monoclinic K₃Ag₂AuAs₂ (No. 12) was studied in HSE, where its isotropic shear modulus μ (Hill approximation) equals 10.28 GPa, its isotropic Young's modulus in the Voigt–Reuss–Hill (VRH) scheme equals 26.98 GPa, its formation energy referenced to the R-3m phases of K₃Au₃As₂ and K₃Ag₃As₂ equals -6.740 meV/atom, its Voigt-Reuss-Hill Poisson ratio ν_VRH equals 0.313, its aggregate compressional wave velocity V_P equals 2.754 km s⁻¹ and its polycrystalline transverse sound velocity equals 1.438 km s⁻¹.
the rhombohedral B₅P₂AsSb₂ (11-20) surface (No. 160) (t_film = 3.4 Å) was studied in HSE, where its calculated energy gap equals 2.0 eV.